Q: What does LAK on r2SCAN geometries give for an In atom (bonded to 6 O; 2.78 Å from the defect) at interstitial H (charge -1; as a hydroxyl; nearest metals Zn at 2.5 Å, Zn at 2.7 Å, In at 2.8 Å, In at 2.8 Å and In at 2.9 Å) in a-In-Zn-O (cation ratio In:Zn = 5:1) (remark: such values missed their lab check, which had only other elements; a learned potential made the glass; it may ionize in a larger cell; metals trap two of the electrons, and in HSE06 such forms are almost never as stable as charge +1; the sign means little, as η is near 1)?
A: The C_Q(¹¹⁵In) is -190 MHz.

Task: estimate the HSE06 on r2SCAN geometries result for an In atom (bonded to 6 O; to 5 O without the defect; 2.62 Å from the defect) at an O vacancy holding two H (charge 0; as two H on metals; the missing O was bonded to 2 In and 2 Ga; nearest metals In at 1.9 Å, Ga at 2.1 Å, In at 2.1 Å, Ga at 2.9 Å and Ga at 3.4 Å) in amorphous In-Ga oxide (In:Ga = 2:1) (remark: such values missed their lab check, which had only other elements; a learned potential made the glass; includes a lasting rearrangement of the glass).
Answer: C_Q(¹¹⁵In) 172 MHz

Q: What does r2SCAN with semicore states give for an In atom (bonded to 6 O at 2.11 to 2.28 Å) in a-In-Ga-O (cation ratio In:Ga = 1:2) (defect-free, quenched sample 6) (remark: such values missed their lab check, which had only other elements; a learned potential made the glass)?
A: The C_Q(¹¹⁵In) is 197 MHz.

Q: What does LAK on r2SCAN geometries give for an In atom (bonded to 6 O at 2.12 to 2.35 Å) in a-In-Zn-O (cation ratio In:Zn = 2:1) (defect-free, quenched sample 5) (remark: such values missed their lab check, which had only other elements; a learned potential made the glass)?
A: The C_Q(¹¹⁵In) is 131 MHz.

Q: What does HSE06 on r2SCAN geometries give for an In atom (bonded to 5 O; 3.74 Å from the defect) at interstitial H (charge -1; as H on metal; nearest metals Zn at 1.6 Å, In at 1.9 Å, In at 2.8 Å, Ga at 3.1 Å and In at 3.4 Å) in amorphous multicomponent oxide with In, Ga and Zn cations in a mole ratio of 3:2:1 (remark: such values missed their lab check, which had only other elements; a learned potential made the glass; usually not the lowest form at this charge; includes a lasting rearrangement of the glass; the sign means little, as η is near 1)?
A: The C_Q(¹¹⁵In) is -148 MHz.